formula, symmetry, case, functional, remark, result
"amorphous multicomponent oxide with In, Ga and Zn cations in a mole ratio of 2:2:1", -, "O atom (bonded to 3 In and 1 Zn; 3.20 Å from the defect) at interstitial H (charge -1; as H on metal; nearest metals Zn at 1.6 Å, In at 2.0 Å, In at 3.3 Å, Ga at 3.4 Å and In at 3.6 Å)", r2SCAN meta-GGA, "not checked against measurements; a learned potential made the glass; usually not the lowest form at this charge; includes a lasting rearrangement of the glass; without the cell's charged background, about 0.2 eV higher per unit of positive charge; with the core hole its sign may differ", "O 1s binding energy shift in the initial-state approximation, relative to the O mean in the pristine film -0.01 eV; ΔEB(O 1s, initial state) with respect to the same site in the defect-free cell -0.08 eV"
tetragonal YRu4Sn6, #121, r2SCAN-relaxed structure, LAK + Boltzmann transport with a constant mean free path, the same calculation in r2SCAN missed its lab check, effective carrier density derived from the magnitude of the averaged Hall coefficient at 295 K 1.26 ×10²² cm⁻³; 295 K Hall mobility per nm of MFP 1.24 cm² V⁻¹ s⁻¹
amorphous Ta2O5 with 4.7 OH per nm², -, "reaction OH* + EtOH → OEt* + H2O (EtOH = ethanol), 1.27 nm² cell, gas at 10 Pa", transition-state theory on HSE06-D3(BJ)//r2SCAN+rVV10, not checked against measurements; one patch of a glass that a learned potential made; the slab has a lower form, "Arrhenius desorption energy E_des of the gaseous product, T = 250 °C 0.44 eV; log10 k_des (k_des in s⁻¹) for the gaseous product at 250 °C 11.5"
gas-phase dissociative electron attachment e⁻ + ZrCpMe2 → ZrMe2 + Cp⁻, -, -, CCSD(T)//ωB97X-D3(BJ), not checked against measurements; a ground state's spin is unsure, thermochemical threshold Eth(0 K) 2.94 eV
amorphous HfO2 with 6.7 OH/nm², -, "reaction Ru(tmm)(CO)3 → Ru(tmm)(CO)2* + CO (Ru(tmm)(CO)3 = tricarbonyl(trimethylenemethane)ruthenium) at a full inhibitor layer of 3-hexyne (bound by hexyne + H* → C6H11*; 2.5 per nm²), 1.19 nm² supercell, gas pressure 10 Pa", transition-state theory on HSE06-D3(BJ)//r2SCAN+rVV10, "not checked against measurements; a higher saddle may lie on the way; from a constrained structure, not a true saddle; one patch of a glass that a learned potential made; with estimated vibrations", base-10 logarithm of the unimolecular rate constant from the adsorbed state in s⁻¹ at 250 °C -22.4
the reaction COH* → OH* + C* on Al/Ir-terminated IrAl(110), -, -, rev-vdW-DF2, -, "carbon-oxygen distance in the activated complex (bond being broken) 1.92 Å; ν‡ (magnitude of the imaginary frequency, fixed slab) 219 cm-1; total net Bader charge of the adsorbed species in the TS geometry -1.05 e; zero-point energy contribution to the forward activation barrier -0.06 eV"
aqueous-phase [Co(C3H5NO2S)(H2O)3], -, "octahedral, quartet, ligand bound by 1 amine N, 1 carboxyl O and 1 thiol S; ligand, in any protonation state: L-cysteinate", ωB97M-V/SMD//B3LYP-D4 with 12 explicit outer waters, -, sum of IAO charges on the outer-shell water molecules -0.03 e
isolated Cu adatom on Ta(110) under 1.5% biaxial compressive strain, -, -, DFT (PBEsol), not checked against measurements, Ea for hopping along the fast-diffusion direction 0.324 eV
first intermediate in the aqueous cleavage of the Si-O bond of Si(OH)3-OZr(OH)3 (a cluster model of a silicate of Zr) by HF with H3O⁺, -, "3 further explicit waters, etchant at 1 mol/L, its parts already together, associative path; at this point: adduct", ωB97M-V/SMD//B3LYP-D4, -, "Si-O WBO (bond to leaving group) 0.57; IAO partial charge of the central Si 1.90 e; intrinsic atomic orbital (IAO) charge of the departing oxygen -0.87 e; WBI(Si–F, new bond) 0.48"
"amorphous multicomponent oxide with In, Ga and Zn cations in a mole ratio of 4:2:3", -, "O atom (bonded to 2 In, 1 Ga and 1 Zn at 1.99 to 2.15 Å), quenched, defect-free, sample ID 4", LAK on r2SCAN geometries, such values missed their lab check; a learned potential made the glass, ¹⁷O quadrupole coupling C_Q (eQV_zz/h) -1.64 MHz
cubic RuAl, #221, "(100) cleavage, interlayer spacing 1.49 Å at the cut, Ru termination on one face and Al on the other", r2SCAN meta-GGA, -, areal density of broken bonds 67.5 per nm²; elastic stiffness C′_33 (x′_3 along the plane normal) 344 GPa
bond-switching model of amorphous SiO2 at normal density, -, "one NH3 molecule, single-cell bottleneck in a ring containing 7 silicon and 7 oxygen atoms, center-to-nearest-atom distance 2.33 Å in the pristine glass, closest approach 1.99 Å between H and O", r2SCAN+rVV10, the glass is a bond-switching model, "hop distance over the barrier 3.9 Å; max. net displacement of a matrix atom in the diffusion jump 0.6 Å; saddle-point energy of that single hop relative to its higher-energy endpoint (lower-precision settings) 0.78 eV; migration energy Em for that individual jump from its deeper side, computed with coarser settings 1.16 eV"
amorphous InGaZnO4 with a low mass density of 4.75 g cm⁻³, -, "O atom (bonded to 2 In and 1 Zn at 1.90 to 2.09 Å), quenched, defect-free, sample ID 8", LAK on r2SCAN geometries, such values missed their lab check; a learned potential made the glass, ¹⁷O quadrupole coupling C_Q (eQV_zz/h) 4.20 MHz
β-Ga2O3, #12, "As_O, RTA solution at 300 K, 3-coordinated O site shared by two Ga tetrahedra, net charge -1, arsenic shifted off the lattice site, N_defect = 1×10^20 cm^-3, phonon–carrier scattering omitted", HSE06 (partly with r2SCAN force constants) + T-matrix and Boltzmann transport, the same calculation in r2SCAN missed its lab check on dopants that give free carriers; the defect's scattering is probably a little low, phonon frequency at 50% cumulative lattice thermal conductivity 2.0 THz; phonon MFP at 50% thermal conductivity accumulation 74 nm
gas-phase dissociative ionization e⁻ + LaCl3(NHMe2) → LaCl2(NHMe2) + Cl⁺ + 2 e⁻, -, -, r2SCAN-D4//ωB97X-D3(BJ), not checked against measurements, thermochemical threshold Eth(0 K) 18.61 eV
cubic CoSi, #198, "free-standing [110] nanowire (d = 0.81 nm), Co15Si15 per period, 30 atoms in total", PBEsol on rescaled r2SCAN geometries, -, density of states at the Fermi level 0.614 states/(eV atom)
the reaction TiCp(NH)Cl* → TiCpNCl* + H* on N/Ti-terminated TiN(100), -, -, rev-vdW-DF2, -, "nitrogen-hydrogen distance in the activated complex (bond being broken) 1.39 Å; ν‡ (magnitude of the imaginary frequency, fixed slab) 1358 cm-1; total net Bader charge of the adsorbed species in the TS geometry -0.34 e; zero-point energy contribution to the forward activation barrier -0.13 eV"
wurtzite AlN with Sc on 41.7% of the cation sites, -, "(0001) film at +2% biaxial strain, one quasi-random Al28Sc20N48 cell, uniform polarization reversal through the layered hexagonal structure", DFT-LDA, the same calculation in r2SCAN+rVV10 missed its lab check; real films switch at far lower fields, "homogeneous-switching coercive field from the path's steepest slope, forward 3.2 MV/cm; Ec (intrinsic, max. path slope, backward) 3.4 MV/cm"
Cu in place of one Sc atom in the top plane of the Sc-terminated ScSi(010) surface, -, axes c < a < b, RPBE on rescaled rev-vdW-DF2 geometries, the same calculation in rev-vdW-DF2 missed its lab check on pure metals, substitutional energy of Cu at the Sc site (μ_Cu and μ_Sc from the pure solids) 1.67 eV
IrF on O/Ir(111) at an O precoverage of 7.8 atoms/nm², -, supercell area of 1.03 nm², r2SCAN+rVV10//rev-vdW-DF2, the same calculation in rev-vdW-DF2 missed its lab check on clean surfaces, "formation energy relative to Ir(s), HF(g) and H2(g) 1.72 eV; change in adsorption energy relative to the clean surface (positive = weaker binding) 1.07 eV"
formation of the NH2CHCH2NH2⁺/H⁻ ion pair in electron collisions with free H2NCH2CH2NH2 molecules, -, parent molecule: ethylenediamine, CCSD(T)//ωB97X-D3(BJ), not checked against measurements, thermochemical threshold Eth(0 K) 8.56 eV
splitting of SiH2N(CH3)2* into N(CH3)2* and SiH2* on the Mo3Si(110) surface with silicon as the outermost layer, -, -, rev-vdW-DF2, not checked against measurements, ΔE_rxn (species adsorbed separately) 0.28 eV
the reaction Al(dmap)(CH3)* → Al(dmap)* + CH3* on Al/Ni-terminated NiAl(110), -, dmap: 1-dimethylamino-2-propoxide, rev-vdW-DF2, this method puts whole depositions too far uphill, ΔE_rxn (species adsorbed separately) 0.81 eV
gaseous CClI2⁻, -, "singlet, anion of: chlorodiiodomethyl radical", ωB97X-D3(BJ), -, Hirshfeld charge of the carbon atom -0.26 e; Hirshfeld charge of the chlorine atom -0.20 e; Hirshfeld charge q(I) per atom -0.27 e